DFT results

LAK on r2SCAN geometries gives an O atom (bonded to 3 In and 1 Zn; 3.44 Å from the defect) at interstitial H (charge -1; as a hydroxyl; nearest metals In at 2.6 Å, In at 2.7 Å, In at 2.7 Å, In at 3.0 Å and In at 3.1 Å) in amorphous indium gallium zinc oxide with an atomic ratio of In:Ga:Zn = 4:1:1 (remark: such values missed their lab check; a learned potential made the glass; it may ionize in a larger cell; metals trap two of the electrons, and in HSE06 such forms are almost never as stable as charge +1; the sign means little, as η is near 1) a ¹⁷O NMR quadrupolar coupling parameter C_Q of -1.65 MHz.

HSE06 on r2SCAN geometries predicts that an O atom (bonded to 1 In, 1 Ga and 1 Zn; 3.88 Å from the defect) at an O vacancy holding one H (charge +1; as H on metal; the missing O was bonded to 2 Ga and 1 Zn; nearest metals Ga at 1.9 Å, Ga at 1.9 Å, Zn at 2.3 Å, Zn at 3.6 Å and Zn at 3.7 Å) in amorphous indium gallium zinc oxide with an atomic ratio of In:Ga:Zn = 1:4:1 (remark: such values missed their lab check; a learned potential made the glass) has a ¹⁷O NMR quadrupolar coupling parameter C_Q of 4.26 MHz.

LAK on r2SCAN geometries predicts that an O atom (bonded to 2 In and 2 Ga; 2.54 Å from the defect) at interstitial H (charge +1; as a hydroxyl; nearest metals Ga at 2.3 Å, In at 2.7 Å, Ga at 3.1 Å, In at 3.3 Å and Ga at 3.3 Å) in amorphous In-Ga oxide (In:Ga = 1:2) (remark: such values missed their lab check; a learned potential made the glass) has a ¹⁷O NMR quadrupolar coupling parameter C_Q of -1.57 MHz.

HSE06 on r2SCAN geometries gives an O atom (bonded to 2 In and 1 Zn; 2.83 Å from the defect) at an O vacancy (charge 0; the missing O was bonded to 3 In and 1 Zn; nearest metals In at 1.2 Å, In at 2.2 Å, In at 2.4 Å, Zn at 2.6 Å and In at 3.6 Å) in amorphous In-Zn oxide (In:Zn = 2:1) (remark: such values missed their lab check; a learned potential made the glass; it may ionize in a larger cell) a ¹⁷O NMR quadrupolar coupling parameter C_Q of 4.31 MHz.

r²SCAN predicts that an O atom (bonded to 4 In; 3.13 Å from the defect) at an O vacancy holding two H (charge 0; as two H on metals; the missing O was bonded to 3 In and 1 Ga; nearest metals In at 2.1 Å, Ga at 2.2 Å, In at 2.3 Å, In at 2.4 Å and In at 3.3 Å) in non-crystalline In-Ga oxide of metal composition In:Ga = 3:1 (remark: such values missed their lab check; a learned potential made the glass) has a ¹⁷O NMR quadrupolar coupling parameter C_Q of -1.82 MHz and a quadrupolar asymmetry of 0.50.

HSE06 on r2SCAN geometries gives an O atom (bonded to 3 In; 1.72 Å from the defect) at interstitial H (charge +1; as a hydroxyl; nearest metals In at 2.3 Å, In at 2.6 Å, In at 2.7 Å, In at 2.9 Å and In at 3.3 Å) in amorphous indium gallium zinc oxide with an atomic ratio of In:Ga:Zn = 3:1:1 (remark: such values missed their lab check; a learned potential made the glass; includes a lasting rearrangement of the glass) a ¹⁷O NMR quadrupolar coupling parameter C_Q of 4.35 MHz.

r²SCAN predicts that an O atom (bonded to 1 Ga and 2 Zn; to 2 Ga and 2 Zn without the defect; 2.45 Å from the defect) at an O vacancy (charge 0; the missing O was bonded to 2 Ga and 2 Zn; nearest metals Zn at 1.6 Å, Zn at 1.6 Å, Ga at 1.9 Å, Ga at 2.5 Å and Ga at 3.5 Å) in non-crystalline Ga-Zn oxide of metal composition Ga:Zn = 2:1 (remark: such values missed their lab check; a learned potential made the glass) has a ¹⁷O NMR quadrupolar coupling parameter C_Q of 3.07 MHz and a quadrupolar asymmetry of 0.86.

r²SCAN gives an O atom (bonded to 4 In; 2.90 Å from the defect) at two interstitial H from a split H2 (charge 0; as one H on metal and a hydroxyl; the metals nearest to either H are In at 1.9 Å, In at 2.0 Å, In at 2.5 Å, In at 2.6 Å and In at 2.7 Å) in amorphous indium gallium zinc oxide with an atomic ratio of In:Ga:Zn = 10:1:1 (remark: such values missed their lab check; a learned potential made the glass) a ¹⁷O NMR quadrupolar coupling parameter C_Q of 3.70 MHz and a quadrupolar asymmetry of 0.86.

HSE06 on r2SCAN geometries gives an O atom (bonded to 4 In; 3.33 Å from the defect) at an O vacancy holding one H (charge +1; as H on metal; the missing O was bonded to 2 In and 1 Zn; nearest metals Zn at 1.9 Å, In at 2.2 Å, In at 2.6 Å, Zn at 2.7 Å and In at 3.3 Å) in amorphous In-Zn oxide (In:Zn = 5:1) (remark: such values missed their lab check; a learned potential made the glass; includes a lasting rearrangement of the glass) a ¹⁷O NMR quadrupolar coupling parameter C_Q of -3.88 MHz.

HSE06 on r2SCAN geometries predicts that an O atom (neighbours Zn at 1.99 Å (which has 3 O), Zn at 2.09 Å (5 O), Zn at 2.17 Å (4 O), Zn at 2.21 Å (4 O), In at 2.23 Å (6 O); 2.63 Å from the defect) at an O vacancy holding one H (charge +1; as H on metal; the missing O was bonded to 4 Zn; nearest metals Zn at 1.9 Å, Zn at 1.9 Å, Zn at 2.1 Å, Zn at 2.6 Å and Zn at 3.2 Å) in non-crystalline In-Zn oxide of metal composition In:Zn = 1:5 (remark: such values missed their lab check; a learned potential made the glass) has a ¹⁷O NMR quadrupolar coupling parameter C_Q of 1.66 MHz and a quadrupolar asymmetry of 0.73.

LAK on r2SCAN geometries predicts that an O atom (bonded to 2 Ga and 2 Zn at 1.88 to 2.11 Å) in amorphous In-Ga-Zn oxide (In:Ga:Zn = 3:2:1) (defect-free, quenched sample 4) (remark: such values missed their lab check; a learned potential made the glass) has a ¹⁷O NMR quadrupolar coupling parameter C_Q of -2.58 MHz.

HSE06 on r2SCAN geometries gives an O atom (bonded to 4 In; 3.56 Å from the defect) at an O vacancy (charge 0; the missing O was bonded to 4 In; nearest metals In at 2.0 Å, In at 2.2 Å, In at 2.5 Å, In at 2.5 Å and In at 3.4 Å) in amorphous In2O3 (remark: such values missed their lab check; a learned potential made the glass; it may ionize in a larger cell) a ¹⁷O NMR quadrupolar coupling parameter C_Q of -3.37 MHz.

LAK on r2SCAN geometries gives an O atom (bonded to 2 Ga and 1 Zn at 1.81 to 1.93 Å) in amorphous In-Ga-Zn oxide (In:Ga:Zn = 2:3:1) (defect-free, quenched sample 7) (remark: such values missed their lab check; a learned potential made the glass) a ¹⁷O NMR quadrupolar coupling parameter C_Q of 4.25 MHz.

r²SCAN gives an O atom (bonded to 1 In, 1 Ga and 1 Zn; to 1 Ga and 2 Zn without the defect; 2.56 Å from the defect) at an O vacancy holding two H (charge 0; as two H on metals; the missing O was bonded to 2 In, 1 Ga and 1 Zn; nearest metals In at 2.0 Å, In at 2.2 Å, Ga at 2.3 Å, Zn at 2.8 Å and Ga at 3.3 Å) in amorphous indium gallium zinc oxide with an atomic ratio of In:Ga:Zn = 3:1:2 (remark: such values missed their lab check; a learned potential made the glass; includes a lasting rearrangement of the glass) a ¹⁷O NMR quadrupolar coupling parameter C_Q of 4.49 MHz and a quadrupolar asymmetry of 0.71.

r2SCAN with semicore states predicts that an O atom (bonded to 2 In and 1 Ga at 1.85 to 2.12 Å) in amorphous indium gallium zinc oxide with an atomic ratio of In:Ga:Zn = 1:2:1 (quenched structure 7, no defects) (remark: such values missed their lab check; a learned potential made the glass) has a ¹⁷O NMR quadrupolar coupling parameter C_Q of 5.78 MHz.

r²SCAN gives an O atom (bonded to 3 Ga; 3.73 Å from the defect) at interstitial H (charge -1; as H on metal; nearest metals Ga at 1.6 Å, Ga at 2.8 Å, Ga at 2.9 Å, Ga at 3.0 Å and Ga at 3.2 Å) in amorphous Ga2O3 (remark: such values missed their lab check; a learned potential made the glass; usually not the lowest form at this charge) a ¹⁷O NMR quadrupolar coupling parameter C_Q of 3.94 MHz and a quadrupolar asymmetry of 0.34.